Formula	Symmetry	System	Theory	Result
Mo4Se4TeS3	Cm	+3% uniaxial strain along [100]	PBE+D3(BJ)	longest Se–X distance (X = first-shell neighbor) 2.526 angstrom; mean transverse normal strain -0.250 %
Ge₂ZrSnO₆	R3m, No. 160	-	PBEsol	mean atomic volume 14.0 Å³/atom